DFT results

At the r2SCAN meta-GGA level, Ga$_{4}$Ru$_{4}$La$_{3}$ (space group I-43m, cubic) shows a bare conduction-electron plasma energy E$_{p}$ of 2.45 eV, an energy of the lowest plasmon mode of 12.75 eV, a total solar absorptance of an opaque surface of 44 %, a visible light transmission (VLT) through a 10 nm film of 29 % and an average imaginary part of the interband relative permittivity (800–2500 nm) of 45. According to r2SCAN meta-GGA, Hf$_{3}$CaN$_{4}$ (space group P6$_{3}$/mmc, hexagonal) has a bare conduction-electron plasma energy E$_{p}$ of 4.71 eV, a lowest of the three principal unscreened plasma energies of 4.01 eV, an energy of the lowest plasmon mode of 2.45 eV, a width of the transparent region above the plasmon frequency of 0.45 eV, a −Re(ε)/Im(ε) at a wavelength of 633 nm of 2.3 and a total solar absorptance of an opaque surface of 37 %. According to r2SCAN meta-GGA, Ga$_{3}$Ag$_{5}$Sr$_{2}$ (space group P-4m2, tetragonal) has a bare conduction-electron plasma energy E$_{p}$ of 4.38 eV, a lowest of the three principal unscreened plasma energies of 3.18 eV, an energy of the lowest plasmon mode of 9.25 eV, a −Re(ε)/Im(ε) at a wavelength of 633 nm of 0.57, a total solar absorptance of an opaque surface of 31 % and a visible light transmission (VLT) through a 10 nm film of 28 %. According to r2SCAN meta-GGA, Zr$_{4}$LaN$_{6}$ (space group Cmcm, orthorhombic) has a bare conduction-electron plasma energy E$_{p}$ of 2.79 eV, a lowest of the three principal unscreened plasma energies of 1.35 eV, an energy of the lowest plasmon mode of 1.40 eV, an interband threshold energy E$_{ib}$ of 0.62 eV, a width of the transparent region above the plasmon frequency of 0.05 eV and a total solar absorptance of an opaque surface of 66 %. According to r2SCAN meta-GGA, SnZnAg$_{2}$Sr (space group Imm2, orthorhombic) has a bare conduction-electron plasma energy E$_{p}$ of 4.91 eV, a lowest of the three principal unscreened plasma energies of 4.37 eV, an energy of the lowest plasmon mode of 10.81 eV, a −Re(ε)/Im(ε) at a wavelength of 633 nm of 0.41, a total solar absorptance of an opaque surface of 36 % and a visible light transmission (VLT) through a 10 nm film of 22 %. According to r2SCAN meta-GGA, Rh$_{6}$HfMg$_{5}$ (space group Cmmm, orthorhombic) has a bare conduction-electron plasma energy E$_{p}$ of 5.44 eV, a lowest of the three principal unscreened plasma energies of 5.23 eV, an energy of the lowest plasmon mode of 14.93 eV, a −Re(ε)/Im(ε) at a wavelength of 633 nm of 0.21, a total solar absorptance of an opaque surface of 37 % and a visible light transmission (VLT) through a 10 nm film of 29 %. At the r²SCAN+rVV10 level, Ir$_{3}$La$_{8}$PTe$_{4}$ (space group R-3m, rhombohedral) shows a bare conduction-electron plasma energy E$_{p}$ of 2.31 eV, a lowest of the three principal unscreened plasma energies of 2.10 eV, an energy of the lowest plasmon mode of 11.25 eV, a total solar absorptance of an opaque surface of 63 %, a visible light transmission (VLT) through a 10 nm film of 37 % and a width of the photon-energy range with hyperbolic dispersion of 0.00 eV. At the r2SCAN meta-GGA level, Ga$_{2}$InPd$_{9}$ (space group P4/mmm, tetragonal) shows a bare conduction-electron plasma energy E$_{p}$ of 4.68 eV, a lowest of the three principal unscreened plasma energies of 4.39 eV, a −Re(ε)/Im(ε) at a wavelength of 633 nm of 0.18, a total solar absorptance of an opaque surface of 37 %, a visible light transmission (VLT) through a 10 nm film of 16 % and a width of the photon-energy range with hyperbolic dispersion of 0.00 eV. According to r²SCAN+rVV10, Y$_{5}$AsTe$_{5}$ (space group C2/m, monoclinic) has a bare conduction-electron plasma energy E$_{p}$ of 3.37 eV, a lowest of the three principal unscreened plasma energies of 2.98 eV, an energy of the lowest plasmon mode of 1.30 eV, a width of the transparent region above the plasmon frequency of 0.45 eV, a total solar absorptance of an opaque surface of 67 % and a visible light transmission (VLT) through a 10 nm film of 67 %. According to r2SCAN meta-GGA, Zr2RhGe (space group Pmc21) has a bare conduction-electron plasma energy E$_{p}$ of 2.63 eV, a lowest of the three principal unscreened plasma energies of 1.92 eV, an energy of the lowest plasmon mode of 16.41 eV, a total solar absorptance of an opaque surface of 42 %, a visible light transmission (VLT) through a 10 nm film of 20 % and a width of the photon-energy range with hyperbolic dispersion of 0.00 eV. According to r2SCAN meta-GGA, Sr3Cu2O7 (space group I4/mmm) has a bare conduction-electron plasma energy E$_{p}$ of 3.54 eV, a lowest of the three principal unscreened plasma energies of 0.93 eV, an energy of the lowest plasmon mode of 3.78 eV, a width of the transparent region above the plasmon frequency of 3.12 eV, a −Re(ε)/Im(ε) at a wavelength of 633 nm of 0.49 and a total solar absorptance of an opaque surface of 46 %. According to r2SCAN meta-GGA, Sc$_{4}$SiTe$_{3}$ (space group I4/mmm, tetragonal) has a bare conduction-electron plasma energy E$_{p}$ of 3.55 eV, a lowest of the three principal unscreened plasma energies of 2.24 eV, an energy of the lowest plasmon mode of 16.43 eV, a total solar absorptance of an opaque surface of 60 %, a visible light transmission (VLT) through a 10 nm film of 41 % and a width of the photon-energy range with hyperbolic dispersion of 0.00 eV. At the r2SCAN meta-GGA level, Zn$_{2}$Mg$_{3}$Y$_{2}$ (space group C2/m, monoclinic) shows a bare conduction-electron plasma energy E$_{p}$ of 4.00 eV, a lowest of the three principal unscreened plasma energies of 3.40 eV, an energy of the lowest plasmon mode of 12.17 eV, a −Re(ε)/Im(ε) at a wavelength of 633 nm of 0.66, a total solar absorptance of an opaque surface of 32 % and a visible light transmission (VLT) through a 10 nm film of 35 %. At the r2SCAN meta-GGA level, RuNiHf$_{2}$ (space group P4/mmm, tetragonal) shows a bare conduction-electron plasma energy E$_{p}$ of 3.53 eV, a lowest of the three principal unscreened plasma energies of 3.21 eV, an energy of the lowest plasmon mode of 12.83 eV, a total solar absorptance of an opaque surface of 46 %, a visible light transmission (VLT) through a 10 nm film of 28 % and a width of the photon-energy range with hyperbolic dispersion of 0.00 eV. According to r2SCAN meta-GGA, ZnZrY (space group Cmcm, orthorhombic) has a bare conduction-electron plasma energy E$_{p}$ of 3.43 eV, a lowest of the three principal unscreened plasma energies of 2.93 eV, an energy of the lowest plasmon mode of 14.07 eV, a total solar absorptance of an opaque surface of 43 %, a visible light transmission (VLT) through a 10 nm film of 21 % and a width of the photon-energy range with hyperbolic dispersion of 0.00 eV. At the r2SCAN meta-GGA level, La$_{7}$Li$_{8}$Ge$_{10}$ (space group Cmmm, orthorhombic) shows a bare conduction-electron plasma energy E$_{p}$ of 1.76 eV, a lowest of the three principal unscreened plasma energies of 1.01 eV, an energy of the lowest plasmon mode of 13.38 eV, a total solar absorptance of an opaque surface of 55 %, a visible light transmission (VLT) through a 10 nm film of 26 % and a width of the photon-energy range with hyperbolic dispersion of 0.00 eV. According to r2SCAN meta-GGA, Zr6RhIn2 (space group P-62m) has a bare conduction-electron plasma energy E$_{p}$ of 3.35 eV, a lowest of the three principal unscreened plasma energies of 2.00 eV, an energy of the lowest plasmon mode of 15.17 eV, a total solar absorptance of an opaque surface of 44 %, a visible light transmission (VLT) through a 10 nm film of 25 % and a width of the photon-energy range with hyperbolic dispersion of 0.00 eV. According to r2SCAN meta-GGA, IrRh$_{3}$Ba$_{2}$Ge$_{4}$ (space group P-4m2, tetragonal) has a bare conduction-electron plasma energy E$_{p}$ of 3.10 eV, a lowest of the three principal unscreened plasma energies of 2.63 eV, an energy of the lowest plasmon mode of 12.31 eV, a total solar absorptance of an opaque surface of 50 %, a visible light transmission (VLT) through a 10 nm film of 32 % and a width of the photon-energy range with hyperbolic dispersion of 0.00 eV. At the r2SCAN meta-GGA level, InAu$_{4}$P$_{10}$ (space group R3m, rhombohedral) shows a bare conduction-electron plasma energy E$_{p}$ of 2.02 eV, a lowest of the three principal unscreened plasma energies of 1.24 eV, a total solar absorptance of an opaque surface of 62 %, a visible light transmission (VLT) through a 10 nm film of 34 % and an average imaginary part of the interband relative permittivity (800–2500 nm) of 5.4. According to r2SCAN meta-GGA, Pt$_{2}$Nb$_{5}$Ta$_{4}$ (space group C2/m, monoclinic) has a bare conduction-electron plasma energy E$_{p}$ of 3.83 eV, a lowest of the three principal unscreened plasma energies of 3.17 eV, an energy of the lowest plasmon mode of 21.69 eV, a −Re(ε)/Im(ε) at a wavelength of 633 nm of 0.32, a total solar absorptance of an opaque surface of 32 % and a visible light transmission (VLT) through a 10 nm film of 16 %. According to r2SCAN meta-GGA, ScMgNiRh (space group P4mm) has a bare conduction-electron plasma energy E$_{p}$ of 3.36 eV, a lowest of the three principal unscreened plasma energies of 2.76 eV, an energy of the lowest plasmon mode of 12.19 eV, a −Re(ε)/Im(ε) at a wavelength of 633 nm of 0.64, a total solar absorptance of an opaque surface of 38 % and a visible light transmission (VLT) through a 10 nm film of 39 %. At the r2SCAN meta-GGA level, SnNi$_{2}$Mg$_{3}$ (space group Fd-3m, cubic) shows a bare conduction-electron plasma energy E$_{p}$ of 4.12 eV, an energy of the lowest plasmon mode of 14.52 eV, a −Re(ε)/Im(ε) at a wavelength of 633 nm of 0.52, a total solar absorptance of an opaque surface of 35 %, a visible light transmission (VLT) through a 10 nm film of 22 % and an average imaginary part of the interband relative permittivity (800–2500 nm) of 38. At the r2SCAN meta-GGA level, Zn$_{4}$Y$_{2}$CaSi$_{4}$ (space group Immm, orthorhombic) shows a bare conduction-electron plasma energy E$_{p}$ of 3.38 eV, a lowest of the three principal unscreened plasma energies of 2.91 eV, an energy of the lowest plasmon mode of 14.82 eV, a total solar absorptance of an opaque surface of 50 %, a visible light transmission (VLT) through a 10 nm film of 23 % and a width of the photon-energy range with hyperbolic dispersion of 0.00 eV. At the r2SCAN meta-GGA level, NiTi$_{3}$C (space group Cmcm, orthorhombic) shows a bare conduction-electron plasma energy E$_{p}$ of 2.69 eV, a lowest of the three principal unscreened plasma energies of 1.73 eV, an energy of the lowest plasmon mode of 15.42 eV, a −Re(ε)/Im(ε) at a wavelength of 633 nm of 0.15, a total solar absorptance of an opaque surface of 44 % and a visible light transmission (VLT) through a 10 nm film of 31 %. At the r2SCAN meta-GGA level, Al$_{3}$AuRh$_{2}$Zr$_{3}$ (space group P-62m, hexagonal) shows a bare conduction-electron plasma energy E$_{p}$ of 3.18 eV, a lowest of the three principal unscreened plasma energies of 1.12 eV, an energy of the lowest plasmon mode of 14.31 eV, a total solar absorptance of an opaque surface of 42 %, a visible light transmission (VLT) through a 10 nm film of 17 % and a width of the photon-energy range with hyperbolic dispersion of 0.44 eV. According to r2SCAN meta-GGA, Pd$_{3}$RhCa$_{4}$ (space group P4/mmm, tetragonal) has a bare conduction-electron plasma energy E$_{p}$ of 4.15 eV, a lowest of the three principal unscreened plasma energies of 4.02 eV, an energy of the lowest plasmon mode of 9.85 eV, a −Re(ε)/Im(ε) at a wavelength of 633 nm of 1.2, a total solar absorptance of an opaque surface of 32 % and a visible light transmission (VLT) through a 10 nm film of 45 %. According to r²SCAN+rVV10, SrRhSi (space group P4/nmm) has a bare conduction-electron plasma energy E$_{p}$ of 3.54 eV, a lowest of the three principal unscreened plasma energies of 3.33 eV, an energy of the lowest plasmon mode of 10.78 eV, a −Re(ε)/Im(ε) at a wavelength of 633 nm of 0.40, a total solar absorptance of an opaque surface of 50 % and a visible light transmission (VLT) through a 10 nm film of 46 %. At the r2SCAN meta-GGA level, Sc$_{6}$C$_{2}$PS$_{3}$ (space group C2/m, monoclinic) shows a bare conduction-electron plasma energy E$_{p}$ of 3.21 eV, a lowest of the three principal unscreened plasma energies of 2.94 eV, an energy of the lowest plasmon mode of 1.06 eV, a width of the transparent region above the plasmon frequency of 0.61 eV, a total solar absorptance of an opaque surface of 64 % and a visible light transmission (VLT) through a 10 nm film of 38 %. According to r2SCAN meta-GGA, A15 Mo$_{3}$Ge (space group Pm-3n, cubic) has a bare conduction-electron plasma energy E$_{p}$ of 5.83 eV, a total solar absorptance of an opaque surface of 38 %, a visible light transmission (VLT) through a 10 nm film of 12 % and an average imaginary part of the interband relative permittivity (800–2500 nm) of 36. According to r2SCAN meta-GGA, Ta3Mn2Fe (space group P4/mmm) has a bare conduction-electron plasma energy E$_{p}$ of 3.99 eV, a lowest of the three principal unscreened plasma energies of 3.89 eV, an energy of the lowest plasmon mode of 22.23 eV, a total solar absorptance of an opaque surface of 44 %, a visible light transmission (VLT) through a 10 nm film of 12 % and a width of the photon-energy range with hyperbolic dispersion of 0.00 eV. According to r2SCAN meta-GGA, CaPd2Ga (space group P63/mmc) has a bare conduction-electron plasma energy E$_{p}$ of 6.09 eV, a lowest of the three principal unscreened plasma energies of 4.70 eV, an energy of the lowest plasmon mode of 10.94 eV, a −Re(ε)/Im(ε) at a wavelength of 633 nm of 0.95, a total solar absorptance of an opaque surface of 31 % and a visible light transmission (VLT) through a 10 nm film of 47 %. According to r2SCAN meta-GGA, Bi$_{3}$CuTi$_{5}$ (space group P6$_{3}$/mcm, hexagonal) has a bare conduction-electron plasma energy E$_{p}$ of 2.51 eV, a lowest of the three principal unscreened plasma energies of 2.12 eV, an energy of the lowest plasmon mode of 16.54 eV, a total solar absorptance of an opaque surface of 47 %, a visible light transmission (VLT) through a 10 nm film of 28 % and a width of the photon-energy range with hyperbolic dispersion of 0.00 eV.